Calculated properties

compound & case & functional & shortest centre–ligand Pd–O bond distance [Å] & largest Pd–O separation between centre and ligand [Å] & smallest ∠(O–Pd–O) [°] & widest angle at palladium between two Pd–O bonds [°] \\
\hline
gaseous Pd(acac)2⁺ & doublet, cation of: bis(acetylacetonato)palladium & ωB97X-D3(BJ) & 1.934 & 2.030 & 87 & 178 \\